Simulation summary

| crystal | space group | system | functional | remark | result |
|---|---|---|---|---|---|
| orthorhombic ordered Mg0.4Cd0.6Se0.8Te0.2 | Imm2 | - | MACE-MPA-0 (machine-learned potential) | without LO-TO splitting | ω_max(Γ) 272 cm^-1 |
| tetragonal ClFNa | I4/mmm | (110) in-plane biaxial strain of +0.8% | hybrid DFT (HSE06) | - | V/N 18 A^3/atom |
| tetragonal Sb5Te2 | I4/mmm | - | DFT (LDA) | - | electronic density of states near the Fermi level (within about 0.2 eV) 0.623 states/eV per atom |
| hexagonal Ge2Pu | P6/mmm | - | MACE-MPA-0 (machine-learned potential) | not the ground state | lowest zone-center optical phonon frequency (negative if imaginary) -33.10 cm^-1 |
| ZrRuCo4 | F-43m | - | SevenNet-0 (machine-learned potential) | - | compression modulus 182 GPa |
| cubic ordered Zr0.5Ti0.5Co | Fm-3m | - | PET-OMat-S (machine-learned potential) | - | V/N 15 A^3/atom |
| CoPt2Ni9 | P4/mmm | -0.8% uniaxial strain along [100] | SevenNet-0 (machine-learned potential) | - | energy difference ΔE with respect to the unstrained lattice 0.225 meV per atom; uniaxial tensile stress (negative in compression) -0.750 GPa |
| orthorhombic BeLi2SiTe4 | Ama2 | - | DFT (PBEsol) | - | V/N 27 A^3/atom |